## C₂F₆ adsorbed on hydroxylated α-cristobalite SiO₂(101) with 4.9 single Si–OH groups per nm², molecular adsorption, coverage 0.61 nm⁻²
ωB97M-V//r2SCAN+rVV10 results
remark: the same calculation in r2SCAN+rVV10 missed its lab check
adsorption energy (negative if bound): -0.31 eV

## amorphous In-Ga-Zn oxide (In:Ga:Zn = 3:1:1), O atom (bonded to 3 In and 1 Zn at 2.02 to 2.61 Å), defect-free, quenched sample 4
r2SCAN results
remark: such values missed their lab check; a learned potential made the glass
NQCC C_Q for ¹⁷O: 3.14 MHz
η (EFG): 0.13